Simulation summary

Q: What does rev-vdW-DF2 give for a sheet of MnBi2P2I2 [R-3m] (2-layer-thick film) (remark: doubtful)?
A: The DOS near EF (about ±0.2 eV) is 0.146 states/eV per atom and the spin polarization near the Fermi level is -13.99 %.

Task: estimate the PBE result for the face-centered cubic Ag(001) surface (8.1 Å slab).
Answer: vacuum work function 4.00 eV
In experiments on the (001) surface of Ag (Fm-3m), the work function is 4.64 eV (fcc, single crystal, (001) face).

Q: What does LDA give for In3AlGaP5 [Cm]?
A: The formation energy from the elements is -0.33 eV/atom.

Task: estimate the r2SCAN+D4 result for NaCd2Ga [F-43m].
Answer: mean atomic volume 20.7 A^3/atom

Q: What does PBEsol give for Y2LaScSi4O14 [C2]?
A: The hole effective mass mh* harmonically averaged over directions is 2.422 m_e.

Q: What does PBE give for a neutral vacant titanium site in HfTi2N3 [P-3m1] (24 atoms/cell)?
A: The mean radial shift ⟨Δr⟩ of the defect's first neighbours (negative if inward) is 0.077 Å and the largest displacement magnitude among host-lattice atoms is 0.106 Å.

Q: What does RPBE give for the (001) surface of rock-salt ZrC [Fm-3m] (14.1 Å film)?
A: The DOS near EF (about ±0.2 eV) is 0.134 states/eV per atom.

Task: estimate the PBEsol result for the PdPtF6(11-20) surface [R-3] (7.9 Å slab) (remark: doubtful: it includes the strain energy of another functional's geometry).
Answer: E_surf 0.64 J/m²